Formula, Space group, System, Method, Remark, Result
hexagonal Si2W, P6222, +1.6% [1-100] uniaxial strain, mBJ, doubtful: the gap is so narrow that the bands may be crossed or inverted, calculated minimum vertical band gap 0.590 eV
F3TlYb, Pm-3m, -, HSE06, 4f levels left out, calculated minimum vertical band gap 5.696 eV; median of the energy distribution of optical transitions 9.642 eV
cubic AlF6K3, -, initial space group: Fm-3m, LDA, -, calculated minimum vertical band gap 6.616 eV
FIrSe, P3m1, at the lattice parameters of IrSF, DD-PBE0, -, calculated minimum vertical band gap 2.507 eV
C2N2O3, Pnma, -, GW (G₀W₀@r2SCAN), -, calculated minimum vertical band gap 6.430 eV
GeF4, I-43m, at 1 GPa, HSE06+D3, -, calculated minimum vertical band gap 8.323 eV; median of the energy distribution of optical transitions 16.22 eV
Mg3PbS6Zn2, P1, -, evGW@r2SCAN, -, calculated minimum vertical band gap 3.829 eV
Li2BaSiO4, I-42m, +2% biaxial strain in the (100) plane, GW (G₀W₀@HSE06), -, calculated minimum vertical band gap 7.414 eV; median of the energy distribution of optical transitions 13.78 eV